When thermal ALD of Cu on Cu(111) with [Cu(iPr-amd)]2 as precursor and O₃ as co-reactant (doses: 10 Pa for 2 s then 100 Pa for 10 s, with 5 s purges, iPr-amd: N,N'-diisopropylacetamidinate) is calculated with a mean-field microkinetic model on RPBE//rev-vdW-DF2 (worse than guessing on published processes) (remark: this model missed its lab check; the growth of metal is probably false, as such processes give oxides; the precursor already loosens a ligand as it lands; the model has no sink for the precursor's carbon, so any that stays limits growth; saturation is unsure, as dense layers rebuild the surface; no growth of Cu; that may be false, as this functional puts deposition too far uphill), the net Cu growth per cycle (400 °C) is 0.00 atoms/nm².